vacuum-separated Hf0.5Zr0.5O2 (112) slab containing 8 cation planes and constructed from the tetragonal structure (space group P42/nmc), indexing cell 3.6 × 3.6 × 5.2 Å, alternate-plane Hf/Zr order, substitution per face: 1 × (2 F for one O) per 37 Å² by r2SCAN+rVV10 (remark: not checked against measurements; the film left that phase as it relaxed, and what it became depends on the search) → excess stress per surface in the direction of the 5.06 Å cell edge (positive values tensile) -1.57 N/m, excess stress per surface transverse to the 5.06 Å cell edge (positive values tensile) 0.25 N/m, unsigned excess shear stress τ per film face along the cell's 5.06 Å side 0.02 N/m